Simulation summary

Task: estimate the HISS result for interstitial O in amorphous In-Ga-Zn oxide (In:Ga:Zn = 3:1:1) (at a site where it rests at charge 0 as a peroxide ion, with O bonded to In at 2.11 Å, In at 2.11 Å, and O bonded to Zn at 2.06 Å, In at 2.15 Å, Fermi level at the conduction band minimum, against ½O2) (remark: a learned potential made the glass; not checked against measurements, and a related check on crystals missed; a single hole may be bound too weakly; one site in one model; a lower form of another sort isn't counted).
Answer: energy of formation for charge state -1 0.43 eV

Q: What does r2SCAN give for an O atom (bonded to 2 Ga and 1 Zn; 2.93 Å from the defect) at interstitial H (charge -1; as H on metal; nearest metals Ga at 1.6 Å, Ga at 2.5 Å, Zn at 2.8 Å, Zn at 2.9 Å and Zn at 3.4 Å) in amorphous In-Ga-Zn oxide (In:Ga:Zn = 1:3:2) (remark: not checked against measurements; a learned potential made the glass; usually not the lowest form at this charge; includes a lasting rearrangement of the glass; without the cell's charged background, about 0.2 eV higher per unit of positive charge; with the core hole its sign may differ)?
A: The initial-state contribution to the O 1s binding energy shift from the average over O atoms in the defect-free film is 0.19 eV and the change in the atom's initial-state O 1s binding energy on introducing the defect is -0.02 eV.

Task: estimate the rev-vdW-DF2 result for dicobalt hexacarbonyl tert-butylacetylene adsorbed on bare RuAl(110) (coverage 1.00 per nm², reacted: split into Co2C10H9O4 (on Al and Ru), 2 × CO (on Ru) and H (on Ru), 1 C-H and 2 Co-C bonds opened) (remark: the same calculation in r2SCAN+rVV10 missed its lab check; other products may be lower).
Answer: ΔE_ads, reactive, from the gas phase (exothermic < 0) -7.25 eV

Task: estimate the ωB97M-V//ωB97X-D3(BJ) result for the gas-phase dissociation As(SiMe3)Cl2 → As(SiMe3)Cl + Cl (remark: not checked against measurements).
Answer: BDE(0 K) 3.25 eV

Task: estimate the RPBE//rev-vdW-DF2 result for Sc3P2 [Pnma] (remark: not checked against measurements).
Answer: E_form (from solid Sc and black phosphorus) -1.28 eV/atom

Q: What does r2SCAN give for a N dopant on an O site adjacent to the In vacancy in IGZO [P2/m] (row-ordered Ga/Zn, charge state +2, C1 symmetry)?
A: The average distance between the defect N atom and 2 neighboring O atoms is 1.266 Å and the net μ_spin is 0 μB.

Task: estimate the HSE06 ΔSCF on r²SCAN+rVV10 geometries result for a C atom (in C5H7O2; bonded to 3 H and C; one of 2 alike) of reacted acetylacetone (enol) (split into C5H7O2 (on Zr) and H (on O)) on clean monoclinic ZrO2(-111) surface (adsorbed at an areal density of 0.75/nm²) (remark: not checked against measurements; other products may be lower).
Answer: EB(C 1s) − EB(C 1s of C bonded to 3 H and C in gaseous Hacac, 1.50 Å from its heavy neighbor) -0.76 eV

Task: estimate the binary-encounter-Bethe (BEB) theory on Hartree-Fock orbitals with an ωB97M-V threshold result for gaseous BF2(NH3) (name: amminedifluoroboron) (remark: not checked against measurements).
Answer: σ_max (total electron-impact ionization) 6.57 Å² and energy of the electron-impact ionisation cross-section maximum 96 eV

Q: What does rev-vdW-DF2//r²SCAN+rVV10 give for the removal of one surface atom as H2O(g) on HBr/anatase-TiO2(101) (coverage 1.7 nm⁻², clean starting surface) (1.16 nm² supercell) (remark: not checked against measurements; an upper bound)?
A: The ΔE_removal at the most favorable site found, with any ligands drawn from the surface is 1.95 eV.

Task: estimate the optB88-vdW//rev-vdW-DF2 result for the reaction W(C2H4)Cl4* → WCl4* + C2H4* on W(110) (remark: this method puts whole depositions too far uphill).
Answer: surface reaction energy ΔE, each adsorbate in its own cell -0.44 eV

Task: estimate the r²SCAN molecular dynamics result for one impact of a neutral 6.8 eV Xe atom on bare Pt(111) (incident at 45° from the normal, on a line that passes 1.53 Å from Pt at the top and 1.54 Å from Pt at the top, slab at 0 K, depths below the host's highest atom, negative above it) (remark: one trajectory, not a mean).
Answer: ΔPE at 393.9 fs 0.91 eV

Task: estimate the PBEsol result for randomly distributed H interstitials in tantalum metal [Im-3m] (concentration of 6.0 per 100 host sites).
Answer: density of states at the Fermi level 1.1 states/(eV atom)

Task: estimate the RPBE//rev-vdW-DF2 result for the reaction SiOC(CH3)(CHC(CH3)(O))* → acac* + Si* on Ni/Si-terminated NiSi(111) (acac: acetylacetonate) (remark: not checked against measurements; the surface itself rearranges).
Answer: surface reaction energy ΔE, each adsorbate in its own cell -0.32 eV

Q: What does r²SCAN+rVV10 give for rutile TiO2 codoped with 1 Mg_Ti and 2 Ta_Ti per 16 f.u. (energetically most favorable arrangement found, stress-free monoclinic cell (Cm), referred to ideal rutile axes with a ≤ b) (remark: not checked against measurements; the rutile cell can't hold a distortion that may lower it)?
A: The a is 4.611 Å, the b is 4.611 Å, the c is 2.972 Å, the formula-unit volume is 31.59 Å³ and the max. cell-angle deviation from 90° is 0.1 deg.

Q: What does HSE06 on r²SCAN geometries give for carbon [Fd-3m] (fully relaxed (001)[110] shear deformation) (remark: the same calculation in r2SCAN missed its lab check; in r2SCAN an instability sets in before the peak)?
A: The estimated ideal shear strength (ISS) at the peak strain from r2SCAN is 102.8 GPa.

Task: estimate the ωB97X-D3(BJ) result for gaseous ZrOF2⁻ (doublet, anion of: difluorooxozirconium).
Answer: Zr partial atomic charge (Hirshfeld) 0.32 e, O partial atomic charge (Hirshfeld) -0.59 e, Hirshfeld charge on each F atom -0.36 e, Hirshfeld spin population ρ_spin(Zr) 0.98, Hirshfeld spin population ρ_spin(O) 0.00 and per-atom F Hirshfeld spin population 0.01

Task: estimate the HSE06 result for the polar Pca2₁ phase of ZrO2 with 3.12 cat.% Zn and 3.12 cat.% Mo (0 GPa, Zr30ZnMoO64 quasirandom supercell, single configuration) (remark: not checked against measurements).
Answer: one third of the trace of the optical dielectric tensor 4.71

Q: What does rev-vdW-DF2 give for NO_S defect in free-standing single-layer 2H-MoS2 (remark: the same atoms are lower as another defect)?
A: The stable charge state at midgap Fermi level is 0.00 e.

Q: What does scalar-relativistic r²SCAN give for an isolated pair of neutral B and Al atoms (lowest electronic state found, spin-unrestricted)?
A: The twice the total spin projection (2S_z) at 0.07 Å is 0.00, the twice the total spin projection (2S_z) at 0.1 Å is 0.00, the twice the total spin projection (2S_z) at 0.125 Å is 0.00, the twice the total spin projection (2S_z) at 0.15 Å is 0.00, the twice the total spin projection (2S_z) at 0.2 Å is 0.00 and the twice the total spin projection (2S_z) at 0.25 Å is 2.

Q: What does optB88-vdW//rev-vdW-DF2 give for the dissociation step SiH3N(CH3)2(a) → N(CH3)2(a) + SiH3(a) on the Si-terminated (10-11) slab of hexagonal MoSi2 (remark: not checked against measurements)?
A: The surface reaction energy ΔE, each adsorbate in its own cell is -0.74 eV.

Task: estimate the RPBE result for the WC(10-14) twin GB (WC prototype) (remark: not checked against measurements; the work of separation may be too high; may not be converged).
Answer: work of separation per unit area 5.26 J m⁻²

Q: What does rev-vdW-DF2 give for (CO)_N in free-standing monolayer h-BN?
A: The stable charge state at midgap Fermi level is 0.00 e.

Task: estimate the B2GP-PLYP-D3(BJ)//ωB97X-D3(BJ) result for the gas-phase DEA pathway of AlH2(OSiH3) with AlH2⁻ as the ionic fragment and SiH3O as the neutral fragment (remark: not checked against measurements).
Answer: reaction threshold energy from thermochemistry at 0 K 4.96 eV

Task: estimate the harmonic transition-state theory on r²SCAN+rVV10//rev-vdW-DF2 result for *CH2CHCCH + *O → *CHCHCCH + *OH on Ru(10-15) (remark: the same calculation in rev-vdW-DF2 missed its lab check on barriers).
Answer: log10(kf/s⁻¹) at 200 °C, per site at unit coverages -2.5, log10(kf/s⁻¹) at 300 °C, per site at unit coverages 0.1, log10(kf/s⁻¹) at 400 °C, per site at unit coverages 2.0 and log10(k_rev/s⁻¹) at 300 °C, per site at unit coverages 0.9

Q: What does rev-vdW-DF2 give for SiMe2(NMe2)2 adsorbed on bare Ni(111) (adsorbed without dissociation, 1.20/nm²) (remark: the same calculation in r2SCAN+rVV10 missed its lab check)?
A: The Ead (negative values indicate attraction to the surface) is -1.27 eV.

Task: estimate the r2SCAN result for an O atom (bonded to 4 In at 2.14 to 2.20 Å) in In-Ga-Zn oxide (amorphous, 5:1:3 metal atomic ratio) (pristine structure from quench run 3) (remark: such values missed their lab check; a learned potential made the glass).
Answer: C_Q(¹⁷O) 1.06 MHz and asymmetry parameter η of the electric field gradient tensor 0.52

Q: What does r²SCAN+rVV10 give for the reaction SnCl4 → SnCl3* + Cl* on Si(100)-(2×1), with one H on each dimer atom (1.18 nm² cell) (remark: this method missed its lab check on barriers)?
A: The surface reaction barrier starting from the adsorbed state is 1.69 eV and the ETS relative to the separated reactants is 1.31 eV.

Q: What does HSE06 give for a Tc dopant on a Si site in zinc-blende SiGe (ordered alloy, total magnetic moment 2 μB for q = +1 and 1 μB for q = 0) (remark: such barriers missed their lab check, and real ones can be far lower)?
A: The classical barrier for electron capture at charge state +1 (configuration-coordinate diagram) is 2.46 eV, the classical thermal barrier for hole capture from the 1D configuration-coordinate model, starting charge state 0 is 0.01 eV and the Marcus-theory energy barrier to hole capture, initial charge 0 is 0.01 eV.

Q: What does optB88-vdW//rev-vdW-DF2 give for the ring opening of adsorbed cyclo[CCHCHCHCH] to adsorbed CHCHCHCHC on the Si-terminated (011) surface of PtSi (lattice parameters b < a < c) (remark: not checked against measurements; the surface itself rearranges)?
A: The surface reaction energy ΔE, each adsorbate in its own cell is 0.59 eV.

Q: What does r²SCAN+rVV10//rev-vdW-DF2 give for the dissociation of adsorbed H2O into adsorbed OH and H on Br-precovered Mo(110) (6.2 Br atoms per nm²) (supercell area of 1.12 nm²) (remark: not checked against measurements)?
A: The surface reaction energy ΔE, each adsorbate in its own cell is -1.28 eV.

Task: estimate the RPBE on r²SCAN geometries result for Mo diffusion by exchange with a vacancy in RuTi [Pm-3m] (substituting for Ru, as a complex with a vacant Ru site) (remark: not checked against measurements; an upper bound; activation energies built on it missed their lab check).
Answer: migration energy for three-dimensional diffusion 3.94 eV and highest saddle-point energy for solute jumps, relative to the most stable solute–vacancy pair 3.65 eV

Q: What does r2SCAN give for an O atom (bonded to 1 In, 1 Ga and 1 Zn; 2.86 Å from the defect) at an O vacancy holding one H (charge +1; as H on metal; the missing O was bonded to 1 In, 1 Ga and 1 Zn; nearest metals Ga at 1.8 Å, Zn at 2.0 Å, In at 2.5 Å, Zn at 3.3 Å and In at 3.8 Å) in In-Ga-Zn oxide (amorphous, 5:1:6 metal atomic ratio) (remark: not checked against measurements; a learned potential made the glass; without the cell's charged background, about 0.2 eV higher per unit of positive charge; with the core hole its sign may differ)?
A: The initial-state contribution to the O 1s binding energy shift from the average over O atoms in the defect-free film is 0.30 eV and the change in the atom's initial-state O 1s binding energy on introducing the defect is 0.08 eV.